Calculated properties

* Sn-substituted anatase TiO2 (5 Sn on Ti sites per 8 formula units), single quasi-random supercell, zero stress: PBEsol (remark: the same calculation in r2SCAN+rVV10 missed its lab check; these methods wrongly put other TiO2 phases below rutile) energy relative to the rutile phase 86.7 meV per formula unit
* the gas-phase dissociative electron attachment e⁻ + GaH3(NHMe2) → GaH2(NHMe2)⁻ (as loosely held pieces) + H: B2GP-PLYP-D3(BJ)//ωB97X-D3(BJ) (remark: not checked against measurements) thermochemical threshold energy at 0 K 3.04 eV
* CH2CH* → CH2* + CH* on Si-terminated CoSi2(111): harmonic transition-state theory on optB88-vdW//rev-vdW-DF2 (remark: the same calculation in rev-vdW-DF2 missed its lab check on barriers) log10 of the forward rate constant in s⁻¹ (200 °C) -3.6, log10 of the forward rate constant in s⁻¹ (300 °C) -0.7, log10 of the forward rate constant in s⁻¹ (400 °C) 1.4, log10 of the backward rate constant in s⁻¹ (300 °C, per site at unit coverages) 7.1
* V_O defect in amorphous In-Ga oxide, In/Ga = 1/1, 180-atom supercell, sample 5: DD-PBE0 + transition-state theory with r2SCAN prefactors (remark: a learned potential made the glass; not checked against measurements) log10 of the defect's diffusivity in cm²/s (charge +2, at 100 °C) -14.7, log10 of the defect's diffusivity in cm²/s (charge +2, at 200 °C) -12.1, log10 of the defect's diffusivity in cm²/s (charge +2, at 300 °C) -10.3, log10 of the defect's diffusivity in cm²/s (charge +2, at 400 °C) -9.1
* 8-formula-unit BaTiO3 perovskite supercell with 3 Zr substituted for Ti, unstressed Cm phase, single quasi-random configuration, pseudocubic frame with a ≤ b ≤ c: PBEsol (remark: not checked against measurements) lattice constant a 4.034 Å, lattice constant b 4.092 Å, lattice constant c 4.092 Å, volume per formula unit 67.55 Å³, mean bond angle at the anions that join octahedra 173.4 degrees, largest deviation of a cell angle from 90° 0.3 degrees
* gaseous CoF4, name: cobalt tetrafluoride: CCSD(T)//ωB97X-D3(BJ) (remark: not checked against measurements; a ground state's spin is unsure) adiabatic ionization energy 14.31 eV
* gaseous TaO(NH2)3⁻, doublet, anion of: triamidooxotantalum: ωB97X-D3(BJ) (remark: the ion is at best metastable) Hirshfeld charge on the Ta atom 0.44 e, Hirshfeld charge on the O atom -0.56 e, least positive Hirshfeld charge on one amido ligand -0.32 e, most positive Hirshfeld charge on one amido ligand -0.25 e, Hirshfeld spin population on the Ta atom 0.80, Hirshfeld spin population on the O atom 0.01
* bare NiAl(110), Cl atom (bonded to W, and to Al of the surface; one of 4 alike) of intact adsorbed WCl5, coverage 1.08 per nm²: RPBE ΔSCF on r2SCAN+rVV10 geometries (remark: its lab check passed, but had no case like this) core-level Cl 2p3/2 binding energy (from the Fermi level, calibrated to one measured line) 198.51 eV
* CNH* → CN* + H* on the Si-terminated (10-11) surface of hexagonal MoSi2: RPBE//rev-vdW-DF2 activation barrier from the adsorbed reactant 1.21 eV
* amorphous indium gallium zinc oxide with an atomic ratio of In:Ga:Zn = 1:3:6, Zn atom (with a share of the trapped electrons; neighbours O at 2.03, 2.03 and 2.05 Å; nearest metal Zn at 2.49 Å; 2.82 Å from the defect) at an O vacancy holding one H (charge -1; as H on metal; the missing O was bonded to 1 In and 2 Zn; nearest metals Zn at 1.8 Å, In at 2.1 Å, Zn at 2.8 Å, Zn at 2.8 Å and Zn at 3.0 Å): r²SCAN (remark: not checked against measurements; a learned potential made the glass; it may ionize in a larger cell; metals trap two of the electrons, and in HSE06 such forms are almost never as stable as charge +1; without the cell's charged background, about 0.2 eV higher per unit of positive charge; with the core hole its sign may differ) initial-state Zn 1s binding-energy shift (relative to its element's mean in the defect-free film) 0.54 eV, initial-state Zn 1s binding-energy shift (relative to the same atom without the defect) 0.60 eV
* CH2CO* → CH2C* + O* on Pt(111): optB88-vdW//rev-vdW-DF2 (remark: not checked against measurements) reaction energy (each species adsorbed separately) 0.77 eV
* low quartz (O2Si), B_Si–B_Si center, lowest-energy configuration for each charge state: DD-r2SCAN (remark: the supercell may bias an open shell's anisotropy; not checked against measurements) lowest principal value of the elastic dipole (positive if it expands the crystal) (charge -1, Fermi level at the valence band top) -7.9 eV, middle principal value of the elastic dipole (positive if it expands the crystal) (charge -1, Fermi level at the valence band top) -6.6 eV, highest principal value of the elastic dipole (positive if it expands the crystal) (charge -1, Fermi level at the valence band top) -3.5 eV
* the gas-phase reaction WCl5 + Si(NH2)4 → W(NHSi(NH2)3)Cl4 + HCl, second reactant: a molecular model of an amino group; surface modeled: silicon nitride: r2SCAN-D4//ωB97X-D3(BJ) (ωB97X-V for some structures) (remark: not checked against measurements; another of the model's groups binds in the highest saddle, which may lie too low; a far lower saddle may exist; strong spin-orbit coupling is left out) transition-state enthalpy at 298 K (relative to the separated reactants, doublet path, step 1 of 2) -12.7 kJ/mol
* bixbyite In2O3 in Ia-3, F_O–Mg_In center, charge +1, spin 1/2, on the In site with 6 O at a mean 2.18 Å, about C1 symmetry, nucleus: Mg with 5 O at 2.07 to 2.22 Å and 1 F at 2.14 Å, part of the defect, 2.22 Å from the atom with the most spin: PBEsol on HSE06 geometries (remark: the isotropic part lacks core polarization) isotropic ²⁵Mg hyperfine coupling a 1.60 MHz, axial ²⁵Mg hyperfine coupling b (A∥ = a + 2b) -0.14 MHz
* low-density amorphous InGaZnO4 (5.53 g/cm³), O atom (neighbours Ga at 1.85 Å (which has 4 O), Zn at 2.03 Å (3 O), In at 2.07 Å (5 O); 3.57 Å from the defect) at an O vacancy holding one H (charge +1; as H on metal; the missing O was bonded to 3 In and 1 Zn; nearest metals In at 1.8 Å, In at 2.5 Å, In at 2.8 Å, In at 2.9 Å and Zn at 3.0 Å): HSE06 ΔSCF on r2SCAN geometries (remark: not checked against measurements; a learned potential made the glass; without the cell's charged background, about 0.2 eV higher per unit of positive charge) core-level O 1s binding-energy shift (relative to its element's mean in the defect-free film) -0.19 eV
* silicon (100) surface in the 2×1 reconstruction with one fluorine atom bonded to each dimer atom, Hf atom (in Cl3Hf; bonded to 3 Cl, and to 3 F of the surface) of reacted HfCl4 (split into Cl3FHf (with F from the slab, on F) and Cl (on Si)), surface concentration Γ = 0.85 nm⁻²: HSE06 ΔSCF on r2SCAN+rVV10 geometries (remark: not checked against measurements; other products may be lower; less sure for a transition metal in a compound) core-level Hf 4f7/2 binding-energy shift (relative to Hf bonded to 4 Cl in gaseous HfCl4) -0.82 eV